Crystal & Symmetry & Functional & Computed VBM–CBM gap [eV] \\
\hline
copper technetium oxide (CuTcO$_{4}$) & #2 & hybrid DFT (HSE06) & 0.4 \\